[r²SCAN ΔSCF on r²SCAN+rVV10 geometries] hydroxylated m-HfO₂(1̄11) with terminal and bridging OH coverages of 2.3 and 2.3 nm⁻², surface Hf atom (bonded to 6 O, and to O of the adsorbate; 1.8 Å below the adsorbate-free surface's top heavy atom) beside intact adsorbed HCOOH, at a coverage of 0.76/nm² (remark: its lab check passed, but had no case like this; its calibration, in a metal, may not carry over; at best metastable, as a reacted form is lower; less sure for a transition metal in a compound): BE(Hf 4f7/2) relative to E_vac of the surface prior to adsorption (single-line experimental calibration) = 21.56 eV